Q: What does PBEsol give for Si: the Si(001) surface with 3 O and 2 Si added, structure 69e441?
A: The net change in energy since the start is -0.27 eV.